Calculated properties

Zn₂CaSi₂ [Imm2], (100)-oriented surface, film thickness 4.1 Å by GGA-PBE => workfunction 3.9 eV